Simulation summary

formula, symmetry, method, result
Nb3TeCl7, "P-3m1, no. 164", r2SCAN+rVV10, Vzz at the Nb nucleus -8.21 ×10²¹ V/m²; niobium electric field gradient (EFG) asymmetry parameter 0.17; unsigned quadrupole coupling constant (QCC) of Nb 63.5 MHz; highest nuclear quadrupole resonance frequency of niobium 10.6 MHz; Vzz at the Te nucleus -0.70 ×10²¹ V/m²; tellurium electric field gradient (EFG) asymmetry parameter 0.00
C10H20O4, "P-1, no. 2", r2SCAN+rVV10, energy separation ΔE to the next valence band 0.01 eV
K2NaMnO4, "Fddd, no. 70", HSE06, largest magnitude of the magnetisation integrated over one Mn-centred atomic sphere 1.56 μ_B
SrPtO3, "Cmcm, no. 63", r2SCAN, "K/μ 2.11; compressional wave velocity 5.48 km s⁻¹; S-wave velocity VS 2.96 km s⁻¹; average sound velocity 3.30 km s⁻¹; Debye temperature 424 K; κph,min 1.2 W/(m K)"
CaLaPd2Pt6B2, "P6/mmm, no. 191", r2SCAN, elastic constant C11 287 GPa; elastic constant C12 126 GPa; elastic constant C13 111 GPa; elastic constant C33 311 GPa; elastic constant C44 51.7 GPa
Rb2TlFeF6, P21/c, r2SCAN+U, energy above hull (E_hull) 13 meV atom⁻¹; crystal density 4.90 g/cm3; ΔHf (incl. SOC) -2.680 eV atom⁻¹
Na2Ba4Mo2O11, Amm2, r2SCAN, average Bader volume per Na atom 8.2 Å3; average Bader volume per Ba atom 23.7 Å3; average Bader volume per Mo atom 9.1 Å3; average Bader volume per O atom 15.1 Å3
BaAlSi, "P6_3/mmc, no. 194", r2SCAN, avg. Im ε_inter for λ from 800 to 2500 nm 7.1
K3LiNiO4, "C2/c, no. 15", r2SCAN+U, effective density of states in the valence band at 300 K 9.8e+20 cm^-3; energy offset ΔE to the next same-spin valence band 0.00 eV; splitting between the highest spin-up and highest spin-down valence states 0.21 eV
Ru2O5, "C2/c, no. 15", r2SCAN, density of states at the Fermi level 0.053 per eV per atom
V2Fe3Ge, "P6_3/mmc, no. 194", r2SCAN, average Bader charge of V 0.90 e; average Bader charge of Fe -0.32 e; average Bader charge of Ge -0.82 e
Cs4RbK3Cl8, R-3m, r2SCAN+rVV10, Vzz at the Rb nucleus 2.10 ×10²¹ V/m²; rubidium electric field gradient (EFG) asymmetry parameter 0.00; unsigned quadrupole coupling constant (QCC) of Rb 6.76 MHz; highest nuclear quadrupole resonance frequency of rubidium 3.38 MHz; Vzz at the K nucleus 0.63 ×10²¹ V/m²; potassium electric field gradient (EFG) asymmetry parameter 0.38
LaCeRu2Sn2, "Cm, no. 8", r2SCAN, formation energy -0.67 eV atom⁻¹
Ba3Au4In4, I-43m, r2SCAN, density of states at the Fermi level 0.94 per eV per atom
KCu4Sb2, R-3m, r2SCAN, crystal density 6.17 g/cm3
C15H17N3O3S, P-1, r2SCAN+rVV10, energy above hull (E_hull) 220 meV atom⁻¹; atomization energy per atom 4.82 eV atom⁻¹; crystal density 1.50 g/cm3